Computed values

[DFT (r2SCAN)] MgZn2Al (space group Cmcm): Zn quadrupolar coupling constant C_Q (absolute value) = 9.38 MHz, highest ν_NQR(Zn) = 2.81 MHz, principal EFG component V_zz at the Al site = 0.74 ×10²¹ V/m², η_Q(Al) = 0.67, Al quadrupolar coupling constant C_Q (absolute value) = 2.62 MHz, highest ν_NQR(Al) = 0.732 MHz
[r2SCAN+rVV10] triclinic C₂₄H₂₄MnN₂O₈ (space group P1̄): Mn quadrupolar coupling constant C_Q (absolute value) = 17.7 MHz, highest ν_NQR(Mn) = 4.81 MHz
[DFT (r2SCAN)] hexagonal Ga₂Pd₃Sr (space group P6/mmm): Pd quadrupolar coupling constant C_Q (absolute value) = 90.2 MHz, highest ν_NQR(Pd) = 25.7 MHz, principal EFG component V_zz at the Ga site = -7.50 ×10²¹ V/m², η_Q(Ga) = 0.00, Ga quadrupolar coupling constant C_Q (absolute value) = 31.0 MHz, highest ν_NQR(Ga) = 15.5 MHz
[DFT (r2SCAN)] orthorhombic Hf₂Pd₄ScSi₄ (space group Immm): Hf quadrupolar coupling constant C_Q (absolute value) = 854 MHz, highest ν_NQR(Hf) = 167 MHz, principal EFG component V_zz at the Pd site = -3.82 ×10²¹ V/m², η_Q(Pd) = 0.23, Pd quadrupolar coupling constant C_Q (absolute value) = 60.9 MHz, highest ν_NQR(Pd) = 18.1 MHz